First-principles data

optPBE-vdW predicts that K3NbSe2Te2 (space group Fmm2) (remark: doubtful: it includes the strain energy of another functional's geometry) has a heat of formation of -1.02 eV atom⁻¹.
SevenNet-0 (machine-learned potential) gives intermetallic Hf5ZrMnZn5 (space group Imm2) a polycrystalline transverse sound velocity of 1.081 km/s and a Debye temperature from elastic constants of 140.3 K.
DFT-HSE06 predicts that the (010) facet of intermetallic Ca2AgCu2 (space group C2/c) (8.4 Å slab) has a calculated band gap of 0.00 eV.
DFT-PBEsol predicts that the (001) facet of BN2Sc (space group C2/m) (9.8 Å slab) has a work function φ of 4.74 eV.
DFT-HSE06 predicts that a neutral Sb vacancy defect in B4InPSb4 (space group I-4) (30-atom supercell, elemental reference states) (remark: doubtful: it includes the strain energy of another functional's geometry) has a formation enthalpy of 2.26 eV.
DFT-PBEsol gives Cr substituting for Sn in chalcopyrite-type zinc tin antimonide (1 out of 8) (remark: doubtful) a ΔE_sub of 1.83 eV.
optB88-vdW predicts that the palladium zinc tin germanide Pd4Zn2SnGe (space group P4/mmm) has a D(E) averaged from about 0.4 eV below to about 0.4 eV above E_F of 0.370 states/eV per atom.
mBEEF gives the (010) surface of Cd2HgSe2Te (space group Imm2) (11.1 Å film) an ionization potential (IP) of 5.69 eV.